First-principles data

amorphous SiO2/HfO2 with a mixed-oxide dipole layer (50% Al, 50% Li); r2SCAN meta-GGA (remark: a learned potential made the glass); threshold shift: -0.560 V; added thickness: 1.45 Å; energy per cation from its crystalline oxide: -0.157 eV
amorphous SiO2/HfO2 with a mixed-oxide dipole layer (75% Ac, 25% Cs); r2SCAN meta-GGA (remark: a learned potential made the glass); threshold shift: -0.971 V; added thickness: 3.51 Å; energy per cation from its crystalline oxide: -0.854 eV
amorphous SiO2/HfO2 with an oxide layer of 50% Li and 50% Sc; r2SCAN meta-GGA (remark: a learned potential made the glass); threshold shift: -0.654 V; added thickness: 1.52 Å; energy per cation from its crystalline oxide: -0.225 eV
amorphous SiO2/HfO2 with a mixed-oxide dipole layer (50% Ca, 50% V); r2SCAN meta-GGA (remark: a learned potential made the glass); threshold shift: -0.454 V; added thickness: 2.82 Å; energy per cation from its crystalline oxide: -0.613 eV
amorphous SiO2/HfO2 with an oxide layer of 75% Mg and 25% Ba; r2SCAN meta-GGA (remark: a learned potential made the glass); threshold shift: -0.705 V; added thickness: 1.87 Å; energy per cation from its crystalline oxide: -0.422 eV
amorphous SiO2/HfO2 with a mixed-oxide dipole layer (50% Be, 50% Ti); r2SCAN meta-GGA (remark: a learned potential made the glass); threshold shift: 0.081 V; added thickness: 1.77 Å; energy per cation from its crystalline oxide: 0.299 eV
amorphous SiO2/HfO2 with a mixed-oxide dipole layer (75% Sc, 25% Gd); r2SCAN meta-GGA (remark: a learned potential made the glass); threshold shift: -0.302 V; added thickness: 2.24 Å; energy per cation from its crystalline oxide: 0.134 eV
amorphous SiO2/HfO2 with a mixed-oxide dipole layer (50% Ac, 50% Ce); r2SCAN meta-GGA (remark: a learned potential made the glass); threshold shift: -0.561 V; added thickness: 3.16 Å; energy per cation from its crystalline oxide: -0.135 eV